Calculations on a surface In atom (bonded to 5 O, and to Cl of the adsorbate; 0.8 Å below the adsorbate-free surface's top heavy atom; one of 2 alike) beside reacted SiH2Cl2 (split into ClH2Si (on O) and Cl (on In)) on bare bixbyite In2O3(111) (coverage 0.56 per nm²) with HSE06 ΔSCF on r2SCAN+rVV10 geometries (remark: its lab check passed, but had no case like this; other products may be lower) yield an In 3d5/2 core-level shift with respect to the substrate line of -0.05 eV.
Calculations on an In atom (in C2H6In; bonded to 2 C, and to 2 O of the surface) of the adsorbed product of the step O-H* + InMe3 → O-InMe2* + CH4 on (110) surface of GaAs with one OH group bound to each outermost gallium atom and one hydrogen atom to each outermost arsenic atom (areal coverage of 0.74 per square nanometer) with HSE06 ΔSCF on r2SCAN+rVV10 geometries (remark: not checked against measurements; the surface is metastable, as it has a lower form; the product may have lower forms) yield an In 3d5/2 BE shift (ref. In with 3 C neighbors in InMe3 gas) of -1.64 eV.
Calculations on an In atom (bonded to 2 C, and to F of the surface) of intact adsorbed InMe3 on fluorinated monoclinic HfO2(-111), with 18.3 F per nm² (coverage 0.76 per nm²) with r2SCAN ΔSCF on r2SCAN+rVV10 geometries (remark: not checked against measurements; the surface is metastable, as it has a lower form; partly dissociated, with a bond stretched by over 18%; at best metastable, as a reacted form is lower; a bond of the surface opens) yield an In 3d5/2 BE shift (ref. In with 3 C neighbors in InMe3 gas) of 1.70 eV, an In 3d5/2 ΔBE (initial state) relative to In bonded to 3 C in gaseous trimethylindium (TMIn) of 2.70 eV and a screening part of the In 3d5/2 shift with respect to In bonded to 3 C in gaseous trimethylindium of -1.00 eV.
With HSE06 ΔSCF on r2SCAN+rVV10 geometries, we obtain for a surface In atom (bonded to 3 P, and to S of the adsorbate; 0.5 Å below the adsorbate-free surface's top heavy atom) beside intact adsorbed H2S on bare InP(110) (coverage 0.68 per nm²) (remark: its lab check passed, but had no case like this) an In 3d5/2 core-level shift with respect to the substrate line of 0.10 eV.
Calculations on an In atom (in C2H6In; bonded to 2 C, and to 2 O of the surface) of the adsorbed product of the step O-H* + InMe3 → O-InMe2* + CH4 on OH-terminated bixbyite Y2O3(111) with a bridging OH density of 3.1 nm⁻² (areal coverage of 0.52 per square nanometer) with PBEsol ΔSCF on r2SCAN+rVV10 geometries (remark: not checked against measurements; the product may have lower forms) yield an In 3d5/2 BE shift (ref. In with 3 C neighbors in InMe3 gas) of -2.13 eV.
Calculations on a surface In atom (bonded to 3 As, and to O of the adsorbate; 0.6 Å below the adsorbate-free surface's top heavy atom; one of 2 alike) beside the adsorbed product of the step MoO2Cl2 → MoO2Cl* + Cl* on pristine InAs (110) facet (areal coverage of 0.64 per square nanometer) with HSE06 ΔSCF on r2SCAN+rVV10 geometries (remark: its lab check passed, but had no case like this; the product may have lower forms) yield an In 3d5/2 core-level shift with respect to the substrate line of 0.10 eV.
With r2SCAN ΔSCF on r2SCAN+rVV10 geometries, we obtain for an In atom (in C2H6In; bonded to 2 C, and to 2 S of the surface) of the adsorbed product of the step S-H* + InMe3 → S-InMe2* + CH4 on dimerized Ge(100) (2×1) fully covered by SH/H pairs, one per dimer, with the SH groups in line along one side of the row (areal coverage of 0.78 per square nanometer) (remark: not checked against measurements; the product may have lower forms) an In 3d5/2 BE shift (ref. In with 3 C neighbors in InMe3 gas) of -1.17 eV, an In 3d5/2 ΔBE (initial state) relative to In bonded to 3 C in gaseous trimethylindium (TMIn) of 0.67 eV and a screening part of the In 3d5/2 shift with respect to In bonded to 3 C in gaseous trimethylindium of -1.84 eV.
Calculations on a surface In atom (bonded to 4 O; 1.2 Å below the adsorbate-free surface's top heavy atom) beside the adsorbed product of the step O-H* + O-ZnEt* → (O)2Zn* + C2H6 (earlier: ZnEt2 binds at O-H and loses Et as C2H6) on am-InGaZnO4 with a surface OH concentration of 6.9 per nm² (areal coverage of 0.86 per square nanometer) with r2SCAN ΔSCF on r2SCAN+rVV10 geometries (remark: its lab check passed, but had no case like this; one small patch, and a learned potential made the glass; the surface is metastable, as it has a lower form; the product may have lower forms) yield an In 3d5/2 core-level shift with respect to the substrate line of 0.69 eV, an In 3d5/2 core-level shift excluding final-state screening, relative to the same line of the substrate of 0.45 eV and a final-state contribution to the In 3d5/2 core-level shift relative to the substrate peak of 0.24 eV.